First-principles data

transition-state theory on rev-vdW-DF2//r2SCAN+rVV10 predicts that the reaction O-H* + WF6 → O-WF5* + HF at a full inhibitor layer of (dimethylamino)trimethylsilane (bound by SiMe3(NMe2) + H* → SiC3H9* + C2H7N; 2.8 per nm²), less one molecule per cell, on amorphous SiO2 with 4.1 OH per 100 Å² of surface (at a gas pressure of 10 Pa, in a 1.45 nm² simulation cell) (remark: not checked against measurements; one patch of a glass that a learned potential made; the slab has a lower form; with estimated vibrations) has an Ea(from adsorbed state, 400 °C) in the Arrhenius rate law of 1.01 eV, a decadic logarithm of the rate coefficient in s⁻¹ for reaction out of the adsorbed state at 400 °C of 3.9, a log10(k_−1/s⁻¹) for the reverse step at 400 °C of 9.6 and a log10 of the reactive uptake coefficient at 400 °C of -10.3.